Computed values

compound & case & theory & remark & result \\
\hline
α-cristobalite SiO$_{2}$(101) at a single-silanol coverage of 4.9 groups/nm² & etch step (*O)3SiBr + H2O(g) → (*O)2SiBr(OH) + *OH (H2O breaking the Si-O back bond), 1.63 nm² cell & transition-state theory on r²SCAN+rVV10 & this method missed its lab check on barriers; a lower path may exist & base-10 logarithm of the reaction rate in s⁻¹ per unoccupied site, starting from the gaseous reactant at 1 Torr and 25 °C -18.5; base-10 logarithm of the reaction rate in s⁻¹ per unoccupied site, starting from the gaseous reactant at 1 Torr and 250 °C -9.9; base-10 logarithm of the reaction rate in s⁻¹ per unoccupied site, starting from the gaseous reactant at 1 Torr and 600 °C -5.1; log10 of the elementary-step rate constant in s⁻¹ from the adsorbed state at T = 25 °C -18.2; log10 of the elementary-step rate constant in s⁻¹ from the adsorbed state at T = 250 °C -5.4; log10 of the elementary-step rate constant in s⁻¹ from the adsorbed state at T = 600 °C 1.4 \\
(001)-(2×1) surface of Si$_{0.5}$Ge$_{0.5}$, hydrogen-terminated away from the reaction site & reaction Si2H6(g) → SiH3* + SiH3* (dissociative adsorption) at the two atoms of one dimer (bare Si and bare Si), 2.46 nm² cell & transition-state theory on HSE06-D3(BJ)//r²SCAN+rVV10 & r2SCAN+rVV10 missed its lab check on barriers; one random arrangement of the alloy & log₁₀ of the rate of crossing the barrier from the gas, per free site, in s⁻¹, at p = 1 Torr and T = 400 °C 2.8; log₁₀ of the rate of crossing the barrier from the gas, per free site, in s⁻¹, at p = 1 Torr and T = 600 °C 2.6; log₁₀ of the rate of crossing the barrier from the gas, per free site, in s⁻¹, at p = 1 Torr and T = 800 °C 2.5; log₁₀ of the rate of crossing the barrier from the gas, per free site, in s⁻¹, at p = 1 Torr and T = 1000 °C 2.5; log10 k$_{ads}$→TS (k in s⁻¹) at 400 °C 9.0; log10 k$_{ads}$→TS (k in s⁻¹) at 600 °C 9.7 \\
Si(001)-(2×1):H with non-rebonded SB steps & reaction Ge2H6(g) + H* → GeH3* + GeH4(g) (exchange with a surface group; the molecule's Ge atom gives one of its own H atoms to the leaving group, and takes the surface's) at a surface Si atom at a step's edge, 4.73 nm² cell & transition-state theory on ωB97M-V//r²SCAN+rVV10 & not checked against measurements & log₁₀ of the rate of crossing the barrier from the gas, per free site, in s⁻¹, at p = 1 Torr and T = 400 °C -6.6; log₁₀ of the rate of crossing the barrier from the gas, per free site, in s⁻¹, at p = 1 Torr and T = 600 °C -4.3; log₁₀ of the rate of crossing the barrier from the gas, per free site, in s⁻¹, at p = 1 Torr and T = 800 °C -2.8; log₁₀ of the rate of crossing the barrier from the gas, per free site, in s⁻¹, at p = 1 Torr and T = 1000 °C -1.8; log10 k$_{ads}$→TS (k in s⁻¹) at 400 °C 1.1; log10 k$_{ads}$→TS (k in s⁻¹) at 600 °C 3.9 \\
H/Ge(001)-(2×1), H-covered everywhere but the reaction site & reaction Si4H10(g) → Si2H5* + Si2H5* (dissociative adsorption) at the two atoms of one dimer (bare Ge and bare Ge), 2.56 nm² cell & transition-state theory on rev-vdW-DF2//r²SCAN+rVV10 & r2SCAN+rVV10 missed its lab check on barriers & log₁₀ of the rate of crossing the barrier from the gas, per free site, in s⁻¹, at p = 1 Torr and T = 300 °C 1.0; log₁₀ of the rate of crossing the barrier from the gas, per free site, in s⁻¹, at p = 1 Torr and T = 400 °C 0.8; log₁₀ of the rate of crossing the barrier from the gas, per free site, in s⁻¹, at p = 1 Torr and T = 500 °C 0.7; log10 k$_{ads}$→TS (k in s⁻¹) at 300 °C 8.5; log10 k$_{ads}$→TS (k in s⁻¹) at 400 °C 9.0; log10 k$_{ads}$→TS (k in s⁻¹) at 500 °C 9.4 \\